ZnSnN2 (Pmc21), (010) surface
functional: r2SCAN meta-GGA
IP: 5.59 eV

Bi3SeBr7 (P3m1)
functional: r2SCAN meta-GGA
computed VBM–CBM gap: 2.48 eV

PtTe2 (P-3m1)
functional: r²SCAN+D4
E_exf per unit area: 23.2 meV Å⁻²
E_exf (no vdW term): 6 meV Å⁻²

scandium molybdenum nitride (ScMo2N4) (Pnnm)
functional: r2SCAN meta-GGA
atomic volume: 11.3 Å3/atom